DFT results

triclinic AgLu7Ge4O20 (P-1) | r2SCAN | ρ: 7.54 g/cm³ | decomposition energy ΔE_d (compound minus competing phases): 59 meV/atom | crystal binding energy relative to isolated atoms: 6.10 eV/atom
cubic AlY4Se3 (Pm-3m) | r2SCAN | calculated band gap: 0.00 eV
trigonal Ti2Te3S (P-3m1) | r2SCAN+rVV10 | ρ: 5.53 g/cm³ | decomposition energy ΔE_d (compound minus competing phases): 22 meV/atom | crystal binding energy relative to isolated atoms: 4.40 eV/atom | total density of states (TDOS) at E_F: 0.31 per eV per atom
cubic Ca2Sb2O7 (Fd-3m) | HSE06, of the electrons alone, at long wavelengths | refraction index: 1.894 | birefringence magnitude: 0.000
pyrochlore Lu2Ge2O7 (Fd-3m), ion: Cu, by: interstitial, directions: 1 | a search for hops corrected in HSE06 (with a learned potential, which alone relaxed some or all structures) | copper interstitial migration energy along the most favorable pathway (HSE06): 2.04 eV
monoclinic Ag3SbSe2S2 (C2) | r2SCAN | optical dielectric constant calculated with r2SCAN: 9.84
trigonal V2Cr2Al2O9 (P-3c1) | HSE06 | calculated band gap: 3.02 eV
tetragonal AuLa5Te4 (I4/m), (310) surface plane | r2SCAN+rVV10 | work function Φ: 2.95 eV
orthorhombic MoMgTeO6 (P21212) | G₀W₀@r2SCAN (with r2SCAN's spin-orbit coupling added) | calculated direct bandgap E_g,dir (G0W0 with SOC): 5.04 eV | calculated E_g,dir − E_g (G0W0+SOC): 0.06 eV
trigonal Ga2Rh3Ti (P-3m1), (11-20) surface plane, sites: 2 | RPA, on RPBE's structures | adsorption energy of CO in the random phase approximation: -1.29 eV
tetragonal GaHf3Ge4Te (I-4m2), (001) surface plane | r2SCAN+rVV10 | specific surface energy: 0.28 J m⁻²
AlVO4 (P3121) | r2SCAN | volume: 15.5 Å^3/atom
hexagonal Nb3YSe6 (P6322) | r2SCAN | E_form: -1.34 eV/atom
YAsP4 (P21/m), interstitial H | the study of a defect (r2SCAN, against HSE06's band edges) | E_f(defect) at E_F = (E_V + E_C)/2 for the most favorable chemical potentials: 0.79 eV
anti-Ruddlesden–Popper Ca4As2O (I4/mmm), (101) surface | r2SCAN | specific surface energy: 0.82 J m⁻²
hexagonal BN (P-62c) | r2SCAN+D4 | ρ: 2.24 g/cm³ | decomposition energy ΔE_d (compound minus competing phases): 5 meV/atom [experiment: BN (amorphous): density = 2.28 g/cm³]